compound & symmetry & case & method & remark & result \\
\hline
Y2Cr2C3 & C2/m & (010) surface plane, 5.0 Å thick film & rMS-RPBEl & - & electronic DOS in a window of about ±0.2 eV centered on the Fermi energy 0.421 states/eV per atom \\
AgIn4 & I4/mmm & - & DFT (PBEsol) & doubtful & electronic DOS in a window of about ±0.2 eV centered on the Fermi energy 0.367 states/eV per atom \\
MgY2 & P4/mmm & (110) surface plane, 5.2 Å thick film & WC & - & electronic DOS in a window of about ±0.2 eV centered on the Fermi energy 1.497 states/eV per atom \\
MoRuNi & - & (010) surface slab, ~8 Å thick, indexed on the ordered crystal's axes, outermost Ni replaced by Ir & DFT (r2SCAN) & - & electronic DOS in a window of about ±0.2 eV centered on the Fermi energy 1.034 states/eV per atom \\
Ba5RhAu2 & Pbam & (010) surface plane, 13.4 Å thick film & DFT (PBEsol) & - & electronic DOS in a window of about ±0.2 eV centered on the Fermi energy 0.805 states/eV per atom \\
Pt6Ni5P & Immm & (001) surface plane, 5.7 Å thick film & HSE12s & doubtful: the run may have ended in a false, metastable or unconverged electronic or spin state & electronic DOS in a window of about ±0.2 eV centered on the Fermi energy 0.450 states/eV per atom; spin polarization near the Fermi level -26.49 %; maximum spin magnetic moment on a single atom 1.736 μB \\
LaTiIr2Ga & I-4m2 & (100) surface, 4.1 Å film & optB88-vdW & - & electronic DOS in a window of about ±0.2 eV centered on the Fermi energy 1.003 states/eV per atom \\
VW2 & I4/mmm & (001) surface plane, 18.5 Å thick film & DFT (r2SCAN) & - & electronic DOS in a window of about ±0.2 eV centered on the Fermi energy 0.900 states/eV per atom \\
RuRhZnSn & F-43m & (110) surface plane, 4.4 Å thick film & HISS+SOC & - & electronic DOS in a window of about ±0.2 eV centered on the Fermi energy 0.438 states/eV per atom \\
ZrNiSi & I4/mmm & (001) surface, 12.9 Å film & r2SCAN+rVV10 & - & electronic DOS in a window of about ±0.2 eV centered on the Fermi energy 0.550 states/eV per atom \\
CoCrP2 & P2_1/m & - & DFT (r2SCAN) & - & electronic DOS in a window of about ±0.2 eV centered on the Fermi energy 0.593 states/eV per atom \\
ScZn2 & P6/mmm & (11-20) surface, 6.4 Å film & DFT-LDA & - & electronic DOS in a window of about ±0.2 eV centered on the Fermi energy 1.276 states/eV per atom \\
CeTeCl & P4/nmm & (100) surface, 6.6 Å film & PBEsol+SOC & - & electronic DOS in a window of about ±0.2 eV centered on the Fermi energy 2.818 states/eV per atom; maximum spin magnetic moment on a single atom 0.938 μB; largest orbital moment magnitude on any atom 1.204 μB \\
V2Cr2GaSe8 & Imm2 & (110) surface plane, 15.1 Å thick film & vdW-DF-C09 & - & electronic DOS in a window of about ±0.2 eV centered on the Fermi energy 0.304 states/eV per atom; spin polarization near the Fermi level 90.69 %; maximum spin magnetic moment on a single atom 2.902 μB \\
HfZr2C3 & I4/mmm & (110) surface plane, 9.3 Å thick film & DFT (r2SCAN) & - & electronic DOS in a window of about ±0.2 eV centered on the Fermi energy 0.145 states/eV per atom \\
V7Cr & I4/mmm & (100) surface plane, 6.2 Å thick film & r2SCAN+rVV10 & - & electronic DOS in a window of about ±0.2 eV centered on the Fermi energy 1.440 states/eV per atom \\
LaCoPdSb2 & P4/nmm & (110) surface plane, 4.5 Å thick film & DFT (r2SCAN) & - & electronic DOS in a window of about ±0.2 eV centered on the Fermi energy 0.695 states/eV per atom \\
SrLa5Ag6 & - & (010) surface slab, thickness ≈ 8 Å, indexed as {110} in the underlying cubic cell & DFT-LDA & doubtful & electronic DOS in a window of about ±0.2 eV centered on the Fermi energy 1.146 states/eV per atom \\
PdCu & R-3m & (10-10) surface plane, 9.3 Å thick film & DFT (PBEsol) & - & electronic DOS in a window of about ±0.2 eV centered on the Fermi energy 0.678 states/eV per atom \\
Co2Pt3Cu & P4/mmm & (101) surface, 10.4 Å film & DFT (r2SCAN) & - & electronic DOS in a window of about ±0.2 eV centered on the Fermi energy 0.715 states/eV per atom; spin polarization near the Fermi level -51.63 %; maximum spin magnetic moment on a single atom 2.178 μB \\
BaCaZn & I4mm & - & DFT-LDA & - & electronic DOS in a window of about ±0.2 eV centered on the Fermi energy 0.811 states/eV per atom; ⟨v_F⟩ 4.355 10⁵ m/s; Hill shear modulus 15.65 GPa; VRH Young's modulus 39.53 GPa; C11 47.83 GPa; C12 18.05 GPa \\
Ag2CuAl2 & R-3m & - & DFT (PBEsol) & - & electronic DOS in a window of about ±0.2 eV centered on the Fermi energy 0.303 states/eV per atom; Hill shear modulus 33.15 GPa; VRH Young's modulus 90.70 GPa; C11 151.6 GPa; C12 100.8 GPa; C13 79.16 GPa \\
Pt5NiGe3 & Amm2 & (010) surface plane, 11.5 Å thick film & HISS & - & electronic DOS in a window of about ±0.2 eV centered on the Fermi energy 0.199 states/eV per atom \\
BaZn2Al5 & Immm & (010) surface plane, 11.0 Å thick film & r2SCAN+SOC & doubtful & electronic DOS in a window of about ±0.2 eV centered on the Fermi energy 0.349 states/eV per atom \\